Calculated properties

| crystal | symmetry | method | result | observed |
|---|---|---|---|---|
| rock-salt NaCl | Fm-3m | DFT (PBEsol) | modulus of rigidity (Hill average) 15.63 GPa; E_Hill 39.29 GPa; second-order elastic constant C11 57.69 GPa; second-order elastic constant C12 11.52 GPa; second-order elastic constant C44 11.99 GPa; VRH Poisson's ratio 0.257 | shear modulus 14.5 GPa (rocksalt), Young's modulus 40 GPa (rock salt), C11 49.6 GPa (cubic, single crystal), C12 12.4 GPa (rock-salt, single crystal, 298 K), C44 12.7 GPa (295 K), Poisson's ratio 0.255 (NaCl structure, polycrystal, 298 K, Voigt-Reuss-Hill average of single-crystal constants, from single-crystal elastic constants) |
| CaSn₃Se₄ | Pm3̄m | r2SCAN meta-GGA | modulus of rigidity (Hill average) 30.23 GPa; E_Hill 76.19 GPa; second-order elastic constant C11 129.8 GPa; second-order elastic constant C12 14.59 GPa; second-order elastic constant C44 19.03 GPa | - |